Computed values

We ran r2SCAN+rVV10 on r2SCAN geometries on the recoil ejection of SiI from the surface of Si(111) with singly terminated top-layer atoms (0.9 per nm² carrying I instead of H, any others keeping H) (SiI group with 3 Si–Si bonds to the solid and its Si at 2.49 Å below the outermost atom, launched as a whole along the outward normal, 1.15 nm² surface cell, T = 0 K) (remark: the same calculation in r2SCAN missed its lab check on differences between elements' cohesive energies) and found that its single-point removal energy of neutral SiI with no geometry optimization is 6.62 eV.